Relaxed structures from a DFT study of gaseous ScCl2(NiPr2); name: dichloro(diisopropylamido)scandium

They can include metastable forms and fragments. An ion may have rearranged or come apart. Learned potentials proposed many of the starting structures.

The neutral form of ScCl2(NiPr2) (6 C, 2 Cl, 14 H, 1 N and 1 Sc atoms, singlet), relaxed in ωB97X-D3(BJ):
24
pbc="F F F"
Sc 0.568 1.797 -1.034
Cl 0.927 3.696 0.255
Cl 0.775 1.694 -3.346
C 2.414 -0.088 -0.123
C 1.096 -0.747 0.308
C 0.939 -2.139 -0.305
N 0.059 0.176 -0.105
C -1.349 -0.054 0.153
C -2.075 1.134 -0.494
C -1.674 -0.166 1.642
H 2.452 0.023 -1.226
H 3.298 -0.68 0.151
H 2.544 0.899 0.366
H 1.113 -0.846 1.412
H -0.004 -2.608 0.016
H 1.764 -2.802 0.002
H 0.93 -2.071 -1.405
H -1.693 -0.976 -0.356
H -1.778 2.085 -0.006
H -3.168 1.075 -0.393
H -1.872 1.182 -1.583
H -1.352 0.746 2.172
H -1.158 -1.025 2.097
H -2.756 -0.304 1.802

The cation of ScCl2(NiPr2) (6 C, 2 Cl, 14 H, 1 N and 1 Sc atoms, charge +1, doublet), relaxed in ωB97X-D3(BJ):
24
pbc="F F F"
Sc 0.647 1.928 -1.116
Cl 0.976 3.707 0.213
Cl 0.755 1.728 -3.349
C 2.4 -0.069 -0.155
C 1.105 -0.742 0.316
C 0.908 -2.157 -0.243
N 0.047 0.151 -0.088
C -1.362 -0.049 0.139
C -2.047 1.177 -0.475
C -1.682 -0.253 1.626
H 2.428 -0.002 -1.262
H 3.299 -0.633 0.13
H 2.527 0.931 0.311
H 1.089 -0.791 1.423
H -0.004 -2.624 0.156
H 1.764 -2.782 0.05
H 0.85 -2.138 -1.342
H -1.656 -0.962 -0.416
H -1.755 2.101 0.064
H -3.143 1.125 -0.412
H -1.821 1.262 -1.559
H -1.337 0.607 2.221
H -1.216 -1.169 2.017
H -2.77 -0.347 1.75

The anion of ScCl2(NiPr2) (6 C, 2 Cl, 14 H, 1 N and 1 Sc atoms, charge -1, doublet), relaxed in ωB97X-D3(BJ):
24
pbc="F F F"
Sc 0.578 2.168 -0.69
Cl -0.494 4.102 0.311
Cl 2.273 2.362 -2.414
C 2.418 -0.376 0.272
C 0.997 -0.855 -0.045
C 0.983 -1.634 -1.372
N 0.058 0.257 -0.064
C -1.284 -0.144 0.326
C -2.334 0.801 -0.266
C -1.443 -0.21 1.856
H 2.776 0.331 -0.495
H 3.128 -1.221 0.295
H 2.443 0.135 1.247
H 0.717 -1.57 0.76
H -0.041 -1.957 -1.621
H 1.626 -2.533 -1.333
H 1.339 -0.981 -2.185
H -1.506 -1.159 -0.072
H -2.181 1.834 0.091
H -3.354 0.499 0.026
H -2.271 0.808 -1.366
H -1.321 0.801 2.281
H -0.673 -0.859 2.303
H -2.434 -0.6 2.153

The neutral form of ScCl(NiPr2) (6 C, 1 Cl, 14 H, 1 N and 1 Sc atoms, doublet), relaxed in ωB97X-D3(BJ):
23
pbc="F F F"
Sc -0.119 1.903 1.425
Cl 0.893 4.012 1.527
C -0.075 -0.229 -2.217
C 0.812 0.074 -1.004
C 1.713 1.278 -1.275
N 0.046 0.356 0.197
C -0.865 -0.667 0.688
C -0.179 -1.988 1.052
C -1.588 -0.092 1.922
H 0.537 -0.391 -3.119
H -0.759 0.615 -2.406
H -0.684 -1.134 -2.066
H 1.47 -0.803 -0.839
H 2.365 1.483 -0.41
H 2.356 1.115 -2.154
H 1.105 2.18 -1.465
H -1.657 -0.885 -0.056
H 0.297 -2.438 0.168
H 0.605 -1.816 1.807
H -0.902 -2.719 1.449
H -2.319 -0.794 2.343
H -0.875 0.115 2.757
H -2.176 0.823 1.674

The cation of ScCl(NiPr2) (6 C, 1 Cl, 14 H, 1 N and 1 Sc atoms, charge +1, singlet), relaxed in ωB97X-D3(BJ):
23
pbc="F F F"
Sc 2.164 -0.141 0.084
Cl 2.982 -1.291 -1.677
C 0.677 -1.956 1.329
C -0.423 -1.045 0.757
C -1.303 -1.773 -0.253
N 0.313 0.071 0.176
C -0.254 1.184 -0.573
C 0.977 1.964 -1.063
C -1.192 2.039 0.271
H 1.314 -1.417 2.069
H 1.296 -2.405 0.521
H 0.279 -2.816 1.885
H -1.042 -0.681 1.596
H -0.702 -2.135 -1.103
H -1.8 -2.634 0.217
H -2.088 -1.109 -0.642
H -0.794 0.806 -1.459
H 1.583 2.327 -0.2
H 1.599 1.367 -1.766
H 0.719 2.873 -1.623
H -1.583 2.882 -0.319
H -0.669 2.441 1.154
H -2.052 1.449 0.62

The anion of ScCl(NiPr2) (6 C, 1 Cl, 14 H, 1 N and 1 Sc atoms, charge -1, singlet), relaxed in ωB97X-D3(BJ):
23
pbc="F F F"
Sc 2.44 -0.54 -1.042
Cl 3.593 -2.311 0.059
C 0.458 -0.537 2.097
C -0.226 -0.643 0.727
C -0.597 -2.102 0.424
N 0.619 -0.095 -0.321
C 0.113 1.051 -1.057
C -0.079 2.303 -0.187
C -1.148 0.742 -1.879
H 0.69 0.515 2.329
H 1.409 -1.094 2.084
H -0.176 -0.947 2.904
H -1.173 -0.07 0.786
H 0.319 -2.713 0.355
H -1.243 -2.532 1.211
H -1.12 -2.172 -0.542
H 0.904 1.316 -1.801
H -0.847 2.133 0.588
H 0.866 2.554 0.319
H -0.397 3.17 -0.792
H -1.464 1.614 -2.478
H -1.99 0.462 -1.223
H -0.952 -0.101 -2.561
